Computed values

At the hybrid DFT (HSE06) level, a vacant O site (VO) in rutile tin(IV) oxide (charge +1, spin 1/2, about C2v symmetry, nucleus: Sn with 6 O at 2.06 to 2.08 Å, 3.76 Å from the atom with the most spin, mean of 2 alike) (remark: the isotropic part lacks core polarization) shows a smallest-magnitude ¹¹⁹Sn A-tensor principal component of -168 MHz, a ¹¹⁹Sn hyperfine A-tensor eigenvalue with the second-largest absolute value of -169 MHz and a principal ¹¹⁹Sn hyperfine coupling constant of largest magnitude of -171 MHz.